Calculated properties

crystal, space group, case, theory, remark, result, experiment
YSc3InN5, Cm, "neutral Sc vacancy (site 3 of 3), 30-atom cell", PBE, doubtful, net spin magnetization integrated over the cell 0.260 μ_B; max. atomic spin moment ms 0.046 μ_B, -
1T-hafnium diselenide, "P-3m1, no. 164", "sheet, 3 ML", PBE+D3(BJ), -, ionization potential (IP) 5.44 eV, -
rutile-type zirconium oxide(001), "P4₂/mnm, no. 136", film thickness 8.1 Å, LDA, doubtful: it includes the strain energy of another functional's geometry, surface formation energy 2.17 J/m2, "ZrO2 (amorphous): mean surface energy 0.5 J/m² (surface in air, drop solution calorimetry)"
ordered MoS₁.₅Se₀.₅, "P2₁/m, no. 11", "sheet, 2 ML", LDA, -, electron affinity (EA) 4.24 eV, -